Computed values

HSE06 run on o-hafnium oxide (Pca21, no. 29), Zr(Hf)-Y(Hf) pair, charge 0, spin 1/2, about C1 symmetry, nucleus: O with 3 Hf at 2.13 to 2.25 Å and 1 O at 2.35 Å, with the most spin (remark: the electron may be partly the host's own) finished: ¹⁷O HFC principal value A_ii (lowest in magnitude) = 38.2 MHz, ¹⁷O A-tensor eigenvalue of intermediate magnitude = 39.5 MHz, ¹⁷O A-tensor eigenvalue of largest magnitude = -239 MHz, core correction A_1c to the ¹⁷O Fermi-contact hyperfine coupling = 79.4 MHz
HSE06 run on ordered Hf0.5Zr0.5O2 (Pc, no. 7), W(Hf)-Al(Zr) pair, polar orthorhombic phase, Hf and Zr in alternate (001) planes, charge 0, spin 1/2, about C1 symmetry, nucleus: O with 1 W at 1.97 Å, 1 Hf at 2.19 Å and 1 Zr at 2.26 Å, 1.97 Å from the atom with the most spin finished: ¹⁷O HFC principal value A_ii (lowest in magnitude) = 5.56 MHz, ¹⁷O A-tensor eigenvalue of intermediate magnitude = 7.87 MHz, ¹⁷O A-tensor eigenvalue of largest magnitude = -10.6 MHz, core correction A_1c to the ¹⁷O Fermi-contact hyperfine coupling = 2.31 MHz
HSE06 run on monoclinic zirconia (P21/c, no. 14), Pt(Zr), charge -3, spin 1/2, about C1 symmetry, nucleus: O with 2 Zr at 1.97 to 2.06 Å and 1 Pt at 2.21 Å, 2.21 Å from the atom with the most spin (remark: this charge is never the stable one) finished: ¹⁷O HFC principal value A_ii (lowest in magnitude) = -80.6 MHz, ¹⁷O A-tensor eigenvalue of intermediate magnitude = -80.9 MHz, ¹⁷O A-tensor eigenvalue of largest magnitude = -112 MHz, core correction A_1c to the ¹⁷O Fermi-contact hyperfine coupling = 7.57 MHz
HSE06 run on alpha-alumina (R-3c, no. 167), V(Al)-Zn(Al) pair, charge -2, spin 1, about C1 symmetry, nucleus: O with 3 Al at 1.82 to 2.01 Å and 1 Zn at 2.15 Å, 4.92 Å from the atom with the most spin finished: ¹⁷O HFC principal value A_ii (lowest in magnitude) = -5.82 MHz, ¹⁷O A-tensor eigenvalue of intermediate magnitude = -5.95 MHz, ¹⁷O A-tensor eigenvalue of largest magnitude = -36.4 MHz, core correction A_1c to the ¹⁷O Fermi-contact hyperfine coupling = 8.32 MHz
HSE06 run on beta-gallium oxide (C2/m, no. 12), Ag(Ga), charge -1, spin 1/2, on the Ga site with 6 O at a mean 2.00 Å, about C1 symmetry, nucleus: O with 3 Ga at 1.85 to 2.04 Å and 1 Ag at 2.25 Å, 2.25 Å from the atom with the most spin finished: ¹⁷O HFC principal value A_ii (lowest in magnitude) = -24.7 MHz, ¹⁷O A-tensor eigenvalue of intermediate magnitude = -24.7 MHz, ¹⁷O A-tensor eigenvalue of largest magnitude = -65.3 MHz, core correction A_1c to the ¹⁷O Fermi-contact hyperfine coupling = 11.0 MHz